{"compound": "clean TiN(100) versus amorphous SiO2 with a surface OH density of 4.1 per nm²", "system": "initial uptake of (1-ethyl-1,4-cyclohexadiene)(ethylbenzene)ruthenium after the inhibitor bis(dimethylamino)dimethylsilane (100 Pa; a layer with a one-molecule gap in each cell wherever it stays), precursor at 10 Pa", "method": "transition-state theory on optB88-vdW//r2SCAN+rVV10 (no better than guessing on published processes)", "remark": "r2SCAN+rVV10 missed its lab check on sticking probabilities; first steps on ideal surfaces, not a film's selectivity; one patch of a glass that a learned potential made; the limits are for a further step that takes 1 s or no time; the reference surface relaxed to a lower form; the slab has a lower form; this approach missed its lab check on selectivity; uptake on SiO2 is rough; uptake on TiN(100) is rough", "lower bound of log10 of the TiN(100)-to-SiO2 uptake-rate ratio at 150 °C": 0.0, "lower bound of log10 of the TiN(100)-to-SiO2 uptake-rate ratio at 250 °C": 10.7, "lower bound of log10 of the TiN(100)-to-SiO2 uptake-rate ratio at 350 °C": 4.5, "upper limit of lg(R_TiN(100)/R_SiO2) at T = 150 °C": 16.3, "upper limit of lg(R_TiN(100)/R_SiO2) at T = 250 °C": 17.0, "upper limit of lg(R_TiN(100)/R_SiO2) at T = 350 °C": 12.1}